DFT results

rVV10 gives triclinic C4 N5 Se3 (P-1) an E$_{form}$ of 0.45 eV per atom.

RPA@r2SCAN predicts that orthorhombic Mo1 Pt1 (Pmma) has an E$_{form}$ of -0.39 eV per atom.

DFT-LDA gives cubic Ir1 Sb1 (Fm-3m) an E$_{form}$ of 0.22 eV per atom.

r2SCAN+D3(BJ) gives monoclinic WSeS (tungsten sulfide selenide) (C2/m) (C2/m order with 65% unlike pairs) an E$_{form}$ of -0.80 eV per atom.

rMS-RPBEl gives Ti2In (Cmcm) (remark: doubtful: it includes the strain energy of another functional's geometry) an E$_{form}$ of -0.18 eV per atom.

PET-MAD-S 1.6 (machine-learned potential) gives hexagonal Po1 Ti1 (P6$_{3}$/mmc) an E$_{form}$ of -0.02 eV per atom.

PET-MAD-S 1.6 (machine-learned potential) gives orthorhombic Cd1 Se2 Zn1 (Pna2$_{1}$) an E$_{form}$ of -0.81 eV per atom.

DFT (r2SCAN) predicts that Zr4RhCo3 (P4/mmm) has an E$_{form}$ of -0.33 eV per atom.

DFT-LDA gives monoclinic Hf1 Pt2 S8 Sn1 (P2/m) (remark: doubtful: it includes the strain energy of another functional's geometry) an E$_{form}$ of -0.77 eV per atom.

LAK gives Pt2PdNiSi4 (Pm) (remark: doubtful: it includes the strain energy of another functional's geometry) an E$_{form}$ of -0.46 eV per atom.

TM predicts that tetragonal Al4 Co5 Ti1 (P4/mmm) (remark: doubtful: it includes the strain energy of another functional's geometry) has an E$_{form}$ of -0.57 eV per atom.

mBEEF predicts that trigonal Fe5 Ge1 (P-3m1) (spins ferromagnetic) (remark: doubtful) has an E$_{form}$ of -0.14 eV per atom.

DFT (PBEsol) predicts that D022 niobium trialuminide (I4/mmm) has an E$_{form}$ of -0.43 eV per atom.

PET-OMat-S (machine-learned potential) predicts that monoclinic Co6 Fe3 Ni2 Pd4 (Cm) (Cm order with 67% unlike pairs) has an E$_{form}$ of 0.07 eV per atom.

DFT (r2SCAN) gives triclinic C$_{7}$H$_{5}$N$_{3}$S$_{6}$ (P-1) (remark: doubtful: it includes the strain energy of another functional's geometry) an E$_{form}$ of 0.22 eV per atom.

PET-OMat-S (machine-learned potential) predicts that WNi4 (I4/m) has an E$_{form}$ of -0.11 eV per atom.

PBEsol+D3 predicts that orthorhombic Al2 As3 In2 N1 (Cmmm) (remark: doubtful: it includes the strain energy of another functional's geometry) has an E$_{form}$ of 0.08 eV per atom.

DFT (r2SCAN) gives CaLi4P2 (Cmmm) an E$_{form}$ of -0.69 eV per atom.

DFT (r2SCAN) gives tetragonal Al3 Ni2 Ru1 (P4/mmm) an E$_{form}$ of -0.71 eV per atom.

PET-OMAD-S (machine-learned potential) predicts that La3Rh2CdGa2 (Amm2) has an E$_{form}$ of -0.67 eV per atom.

DFT (PBEsol) gives trigonal Fe1 Ni2 (P-3m1) an E$_{form}$ of -0.01 eV per atom.

rMS-RPBEl gives Sr$_{4}$Al$_{6}$O$_{12}$Te sodalite (remark: doubtful: it includes the strain energy of another functional's geometry) an E$_{form}$ of -2.88 eV per atom.

PET-OMat-S (machine-learned potential) predicts that Ti2CuAl (Pmmm) has an E$_{form}$ of -0.23 eV per atom.

r2SCAN+rVV10 gives orthorhombic Hf2 N4 Ti1 Zr1 (Pmmm) (remark: doubtful: it includes the strain energy of another functional's geometry) an E$_{form}$ of -2.04 eV per atom.